First-principles data

| Formula | Case | Theory | Remark | Result |
|---|---|---|---|---|
| Ru(cyclo[CH2CHCHCHCHCH])(CO)3 adsorbed on Ru(0001) | - | rev-vdW-DF2 | some starts fell apart, so it may be short-lived | d_C–H of the adsorbed species 1.15 Å; d_max(C-O) within the adsorbate 1.26 Å |
| CH3N(C)CH2CH2N(CH2)CH3 on Al/Co-terminated CoAl(110) | - | rev-vdW-DF2 | - | d_C–H of the adsorbed species 1.18 Å |
| surface-bound Al(CH3)BrCl on aluminum-terminated Al3Ti(110) | - | rev-vdW-DF2 | - | d_C–H of the adsorbed species 1.10 Å; d_Al–Cl of the adsorbed species 2.43 Å |
| TaCp2 adsorbed on Si-terminated TaSi2(10-12) | - | rev-vdW-DF2 | - | d_C–H of the adsorbed species 1.18 Å |
| CH4 on Ir(111) with 5.8 preadsorbed CH3C per nm² | surface cell area 1.03 nm² | rev-vdW-DF2 | - | d_C–H of the adsorbed species 1.10 Å |
| surface-bound SiCl3CH3 on silicon-terminated NbSi2(10-12) | - | rev-vdW-DF2 | - | d_C–H of the adsorbed species 1.10 Å; d_C–Si of the adsorbed species 1.85 Å; d_max(Si-Cl) within the adsorbate 2.06 Å |
| CH4 adsorbed on W(110) | - | rev-vdW-DF2 | - | d_C–H of the adsorbed species 1.10 Å |
| surface-bound CH3F on silicon-terminated CoSi2(111) | - | rev-vdW-DF2 | - | d_C–H of the adsorbed species 1.10 Å; d_C–F of the adsorbed species 1.41 Å |
| Mo(C2H4)I3 adsorbed on Mo(110) | - | rev-vdW-DF2 | some starts fell apart, so it may be short-lived | d_C–H of the adsorbed species 1.15 Å; d_max(Mo-I) within the adsorbate 2.99 Å |
| surface-bound CH4 on silicon-terminated tetragonal MoSi2(112) | - | rev-vdW-DF2 | - | d_C–H of the adsorbed species 1.10 Å |
| CH4 adsorbed on Si-terminated NiSi2(111) | - | rev-vdW-DF2 | - | d_C–H of the adsorbed species 1.10 Å |
| SiCl3CH3/Ni(111) adsorption system | - | rev-vdW-DF2 | - | d_C–H of the adsorbed species 1.10 Å; d_C–Si of the adsorbed species 1.84 Å; d_max(Si-Cl) within the adsorbate 2.07 Å |
| Co(CH3N(CH3)CH2CHN(CH3)CH3)Cl adsorbed on Co(0001) | - | rev-vdW-DF2 | - | d_C–H of the adsorbed species 1.15 Å; C–C bond length in the adsorbate 1.54 Å; d_Co–N of the adsorbed species 2.07 Å; d_Co–Cl of the adsorbed species 2.27 Å |
| SiF3CH3 adsorption on Si-terminated MnP-type RhSi(011), axes ordered b < a < c | - | rev-vdW-DF2 | - | d_C–H of the adsorbed species 1.10 Å; d_C–Si of the adsorbed species 1.83 Å; d_max(Si-F) within the adsorbate 1.60 Å |
| CH4/Rh(111) adsorption system | - | rev-vdW-DF2 | - | d_C–H of the adsorbed species 1.10 Å |
| Ta((CH3)3CN)(N(CH3)2)2N adsorbed on N-terminated ε-TaN(10-11) | - | rev-vdW-DF2 | - | d_C–H of the adsorbed species 1.14 Å |
| C2H6 adsorbed on Al-terminated Al3Ta(110) | - | rev-vdW-DF2 | - | d_C–H of the adsorbed species 1.10 Å; C–C bond length in the adsorbate 1.53 Å |